{"formula": "amorphous Al2O3 (7.2 F nm⁻²)", "case": "reaction Al* + F* + HBr(g) → AlBr* + HF(g) at a top Al atom (originally bonded to 2 O and 2 F), 1.11 nm² supercell", "xc": "RPBE//r2SCAN+rVV10", "remark": "not checked against measurements; one patch of a glass that a learned potential made; the surface is metastable, as it has a lower form", "ligand uptake energy (negative = exothermic) [eV]": 0.33}
{"formula": "one He atom on free-standing graphene with a divacancy whose 4 rim atoms are replaced by O", "xc": "rev-vdW-DF2 on r2SCAN+rVV10 geometries", "remark": "r2SCAN+rVV10 missed its lab check on the few such cases measured", "physisorption energy E_phys (negative if exothermic) [eV]": -0.028}
{"formula": "short-circuited Mo(110)/Pca2_1-Hf0.5Zr0.5O2(001)/Mo(110) heterostructure", "case": "8 cation layers thick, ordered alloy, bcc Mo strained to match the film, abrupt single-domain model, polarization referenced to cubic fluorite, 1/6 O added per outermost cation at the top interface", "xc": "RPBE on r2SCAN+rVV10 geometries", "remark": "not checked against measurements", "up-minus-down polarization difference in n-type SBH, averaged over both electrodes [eV]": 0.10, "energy per unit area for upward polarization relative to downward [J/m^2]": -0.05}
{"formula": "hydroxylated (101) surface of α-cristobalite SiO2, 4.9 OH nm⁻², all single silanols", "case": "reaction Zn-O-H* + Hf(NMe2)4 → Zn-O-Hf(NMe2)3* + HNMe2 (next cycle's ligand exchange; following O-H* + ZnMe2 → O-ZnMe* + CH4 and then O-ZnMe* + H2O → O-Zn(OH)* + CH4; the grafted Zn is bonded to one O and one OH of the surface), 1.63 nm² supercell", "xc": "ωB97M-V//r2SCAN+rVV10", "remark": "not checked against measurements", "adsorption energy before reaction (negative if bound) [eV]": -2.14, "energy change on going from the separated reactants to the separated products [eV]": -1.49, "E(adsorbed products) − E(separated reactants), before desorption [eV]": -2.85, "energy of desorption of the gaseous product [eV]": 1.36}
{"formula": "amorphous In-Ga-Zn oxide (In:Ga:Zn = 1:3:2)", "case": "O atom (bonded to 1 In and 3 Ga at 1.94 to 2.23 Å), defect-free, quenched sample 3", "xc": "HSE06 on r2SCAN geometries", "remark": "such values missed their lab check; a learned potential made the glass; the sign means little, as η is near 1", "¹⁷O quadrupolar coupling constant C_Q [MHz]": -1.99}
{"formula": "Cu2O(100) with 5.6 bridging OH per 100 Å² (model for the native oxide on copper)", "case": "bis(dimethylamino)dimethylsilane adsorbed, surface cell area 1.43 nm², p = 10 Pa", "xc": "transition-state theory on HSE06-D3(BJ)//r2SCAN+rVV10", "remark": "not checked against measurements", "log10 θ_eq of the intact molecule at 250 °C, neglecting reactions": -5.4}
{"formula": "amorphous InGaZnO4 of low density (4.75 g/cm³)", "case": "In atom (with a share of the trapped electrons; neighbours O at 2.08, 2.17, 2.27 and 2.54 Å; nearest metal Ga at 2.61 Å; 1.46 Å from the defect) at an O vacancy (charge 0; the missing O was bonded to 2 In and 1 Ga; nearest metals In at 1.5 Å, Ga at 1.9 Å, Zn at 3.0 Å, In at 3.1 Å and Ga at 3.4 Å)", "xc": "DFT-r2SCAN", "remark": "a learned potential made the glass; includes a lasting rearrangement of the glass", "change in atomic-sphere s occupancy Δn_s (same atom, with the defect minus without)": 0.15}
{"formula": "gaseous PdI2", "xc": "PBE0-D3(BJ)", "Pd-L bond length (L bound through I) [Å]": 2.460, "intrinsic atomic orbital charge on the central Pd [e]": 0.28, "atoms-in-molecules (AIM) charge of the central Pd atom [e]": 0.17}
{"formula": "the gas-phase reaction HfCl(NH2)3 → HfCl(NH2)2 + NH2", "xc": "a collision-limit estimate on ωB97M(2)//PBE0-D3(BJ)", "remark": "not checked against measurements", "log10 of the upper limit to the high-pressure-limit rate constant (s⁻¹) at 200 °C": -30.9, "log10 of the upper limit to the high-pressure-limit rate constant (s⁻¹) at 300 °C": -22.3, "log10 of the upper limit to the high-pressure-limit rate constant (s⁻¹) at 400 °C": -16.4}
{"formula": "near-interface regular oxygen atom, a-Al2O3 on a-InGa3Zn2O8", "case": "5.2 Å into the amorphous Al2O3 from interface 1, total charge +1, reaction: O-H → H on another O, sought towards the channel's middle", "xc": "HISS", "remark": "one path at one site in one model; the reactants have a lower arrangement; not checked against measurements", "activation energy of the forward reaction [eV]": 0.62, "reaction energy, ΔE [eV]": -0.51}
{"formula": "N_O in amorphous In-Ga-Zn-O (In:Ga:Zn = 5:1:6)", "case": "O site with d(O–Ga) = 1.82 Å and d(O–In) = 2.15, 2.16 Å in the defect-free cell", "xc": "DFT-HSE06", "remark": "a learned potential made the glass; not checked against measurements, and a related check on crystals missed; one site in one model; may include the glass's own relaxation", "transition level ε(+1/−1) measured from the VBM [eV]": 2.05}
{"formula": "Si-I", "case": "aluminum–vacancy pair, charge +1, atom: Al with 6 Si at 2.77 to 2.83 Å, part of the defect", "xc": "r2SCAN ΔSCF", "remark": "such values missed their lab check, which had only other elements; HSE06 may give another structure; one k-point can split like atoms by about 0.3 eV; less sure, as charge may have moved towards the hole", "Al 2p core-level shift with respect to Al_Si in the -1 charge state [eV]": 2.06, "Al 2p XPS shift due to final-state effects (referenced to aluminum substituting for silicon in the -1 charge state) [eV]": -0.26}